At the HSE06 level, the point defect Ti_i in α-gallium nitride (charge +2, spin 1, about C3v symmetry, nucleus: Ga with 4 N at 1.94 to 1.97 Å, 4.08 Å from the atom with the most spin, mean of 3 alike) shows a nuclear quadrupole coupling constant (NQCC) of gallium-69 of 13.3 MHz, an asymmetry parameter η of 0.08, an integrated spin magnetization in the atom's Voronoi volume of 0.002 electrons, a s-projected spin magnetization within the atom's PAW sphere of -0.001 electrons, a p-projected spin magnetization within the atom's PAW sphere of -0.001 electrons and an integrated d spin density inside the atomic PAW sphere of 0.002 electrons.

At the PBEsol on HSE06 geometries level, a F_O-Li_Zn pair in IGZO (P2/m) (Ga and Zn ordered in rows, charge +1, spin 1/2, on the O site with 3 In and 1 Zn at a mean 2.12 Å, about Cs symmetry, nucleus: Ga with 5 O at 1.85 to 2.09 Å, 1.97 Å from the atom with the most spin, mean of 2 alike) shows a nuclear quadrupole coupling constant (NQCC) of gallium-69 of 14.8 MHz and an integrated spin magnetization in the atom's Voronoi volume of -0.006 electrons.